First-principles data

Task: estimate the HSE result for the Os(Ga) defect in GaInO4Zn (P2/m) (Ga and Zn ordered in rows, charge +3, spin 1, about Cs symmetry, nucleus: O with 1 Os at 1.80 Å, 1 Ga at 2.10 Å and 1 Zn at 2.19 Å, 1.8 Å from the atom with the most spin, mean of 2 alike).
Answer: atomic p spin population ρp (PAW sphere) 0.110 electrons

Task: estimate the HSE result for the La(Al) defect in α-Al2O3 (R-3c) (charge +2, spin 1, about C1 symmetry, nucleus: O with 3 Al at 1.87 to 1.95 Å, 1 O at 2.10 Å and 1 La at 2.23 Å, 2.1 Å from the atom with the most spin).
Answer: atomic p spin population ρp (PAW sphere) 0.320 electrons